First-principles data

[PET-OMat-S (machine-learned potential)] YSc2InN4 (space group P1): cell volume per atom = 13 Å3/atom
[GFN1-xTB (tight binding)] GeSi7 (space group I-42m): Voigt–Reuss–Hill shear modulus = 44.99 GPa, Young's modulus (Voigt–Reuss–Hill average) = 114.0 GPa, elastic stiffness c11 = 125.9 GPa, elastic stiffness c12 = 59.54 GPa, elastic stiffness c13 = 59.86 GPa
[GGA-PBEsol] TaSiC₂ (space group P6₃mc, no. 186): lowest optical phonon frequency at Γ (imaginary shown as negative) = 54.47 cm⁻¹
[MACE-MPA-0 (machine-learned potential)] Bi₂Ga₄Se₆Te₃, 2D sheet: E_f = -0.3 eV/atom